First-principles data

crystal & symmetry & case & theory & remark & work function φ [eV] \\
\hline
InNiGe & F-43m, No. 216 & (110) surface plane, 4.2 Å thick film & HSE & - & 4.47 \\
Sc5Pt4Sn & P4/mmm & (101) surface, 12.8 Å film & GGA-PBEsol & - & 4.01 \\
ZrS$_{2}$ & - & I on the S site ($\mathrm{I_{S}}$) in a sheet, 1 in every 24 substituted & vdW-DF3-opt2 & doubtful & 5.23 \\
PtSi & - & (101) film, about 8 Å thick, with Ni for the outermost Pt & r²SCAN & - & 4.59 \\
Mg$_{3}$La$_{3}$Pt$_{2}$Pd & P-62m, No. 189 & (10-10) surface plane, 19.8 Å thick film & HSEsol & - & 2.73 \\
YRh2B2C & I4/mmm & (100) surface, 3.7 Å film & r²SCAN & - & 4.15 \\
Ti$_{2}$Ni$_{2}$Ga & P4/mbm, No. 127 & (101) surface plane, 9.6 Å thick film & r²SCAN & - & 3.62 \\
La$_{2}$AlSi & P2$_{1}$/m, No. 11 & (100) surface plane, 5.8 Å thick film & WC & - & 3.28 \\
YCuBC & P4/nmm, No. 129 & (100) surface plane, 7.1 Å thick film & OFR2 & - & 3.42 \\
Pt$_{5}$Cu$_{6}$Zn & Immm, No. 71 & (001) surface plane, 5.7 Å thick film & GGA-PBEsol & - & 5.32 \\
V$_{2}$MoPd & - & slab cut parallel to the (110) plane, about 11 Å thick, with zinc in place of the outermost palladium & HSE & - & 4.68 \\
ZrCd & P4/nmm, No. 129 & (110) surface plane, 8.7 Å thick film & r²SCAN & - & 3.69 \\
InAlSe$_{3}$ & - & As on the Se site ($\mathrm{As_{Se}}$) (next to 3 Al) in a sheet, 2.78% As substitution & HSE & doubtful: the k-mesh, or the interpolation on it, may be too coarse & 6.70 \\
MgRhCuSn & F-43m, No. 216 & (110) surface plane, 8.9 Å thick film & vdW-DF-cx & - & 3.84 \\
InBiO$_{2}$ & - & slab cut parallel to the (10-10) plane, ≈9-Å-thick layer with the outermost Bi substituted by As, indices in the ordered crystal's lattice basis & HSE & - & 4.46 \\
CaY3Zr2N6 & C2/m & (100) surface, 21.3 Å film & GGA-PBEsol & - & 2.79 \\